With rev-vdW-DF2, we obtain for orthorhombic Ge3SO6 (No. 63) (remark: doubtful) a mh* (harmonic average over directions) of 3.778 m₀.

Calculations on tetragonal ordered Ge0.75Sn0.25 (No. 115) with DFT-LDA yield a V/N of 25.4 Å³/atom.